First-principles data

| Formula | Space group | Case | Functional | Remark | Result |
|---|---|---|---|---|---|
| titanium nickel silicide TiNiSi4 | Amm2 | - | DFT (LDA) | doubtful: the average over energy may be far from the value at the Fermi level itself, and can even change the other way | DOS within ~0.2 eV of E_F 0.543 states/eV per atom |
| iron rhodium oxide FeRhO4 | - | two-dimensional (2D) nanosheet | DFT-PBEsol | - | DOS within ~0.2 eV of E_F 0.869 states/eV per atom; degree of spin polarisation around E_F -19.18 %; max. atomic spin moment m_s 1.917 μB |